Computed values

pair of neutral S and Ir atoms in vacuum, energies in the center-of-mass system, classical scattering by the repulsive branch of the lowest state identified
functional: scalar-relativistic CCSD(T)
remark: not checked against measurements
transport cross-section σtr at E = 100 eV: 3.95 Å²
transport cross-section σtr at E = 300 eV: 2.55 Å²
transport cross-section σtr at E = 1000 eV: 1.38 Å²

amorphous InGaZnO_x (In/Ga/Zn molar ratio 1/1/4), O atom (bonded to 1 Ga and 3 Zn; 2.93 Å from the defect) at an O vacancy holding one H (charge +1; as H on metal; the missing O was bonded to 2 Ga and 1 Zn; nearest metals Zn at 1.9 Å, Ga at 1.9 Å, Ga at 1.9 Å, Ga at 3.2 Å and Ga at 3.4 Å)
functional: LAK on r2SCAN geometries
remark: such values missed their lab check; a learned potential made the glass
oxygen-17 quadrupolar coupling C_Q: -2.98 MHz